Calculated properties

We ran r2SCAN+U on monoclinic LiVOF3 [P21, monoclinic] and found that its compression modulus is 44 GPa. When tetragonal AgHg2BSe4 [I-4, tetragonal] is calculated with r2SCAN+rVV10, the E_f is -0.16 eV atom⁻¹. When tetragonal SmPdGa3 [I-4m2, tetragonal] is calculated with r²SCAN, the energy width of the hyperbolic regime is 0.00 eV, the metric chroma (C*) is 4, the CIE 1976 lightness (L*) is 74, the red–green coordinate a* is 2, the CIELAB b* is -3 and the smallest principal value of ħω_p is 4.91 eV. We ran r²SCAN on orthorhombic ZrNb2H6 [Immm, orthorhombic] and found that its compression modulus is 169 GPa.